DFT results

SnSi7 [#215] by r2SCAN -> maximum zone-centre vibrational frequency of the computational cell 486.3 1/cm, mixing energy relative to Si and Sn in the Fd-3m structure 80.39 meV atom⁻¹
InSnI3 [C2/m] by r2SCAN+SOC -> E_f -0.6 eV atom⁻¹
CaZn3Ge [#99] by PBEsol -> ρ(300 K) 15 μΩ·cm
Mg6HfO8 [#225] by PBEsol -> modulus of rigidity (Hill average) 93.56 GPa, Hill-averaged Young's modulus 226.7 GPa, c11 221.7 GPa, c12 85.53 GPa, c44 115.8 GPa